Simulation summary

A substitutional copper impurity at the gallium site in GaN (charge -1, spin 1/2, about Cs symmetry, nucleus: Ga with 4 N at 1.92 to 1.97 Å, 3.14 Å from the atom with the most spin, mean of 2 alike) was studied in r2SCAN on HSE06 geometries (remark: the isotropic part lacks core polarization; in a test radical the isotropic part was over 25% off the all-electron value), where its gallium-69 contact hyperfine constant equals -31.1 MHz and its ⁶⁹Ga anisotropic hyperfine parameter b (A∥ = a + 2b) equals 0.74 MHz.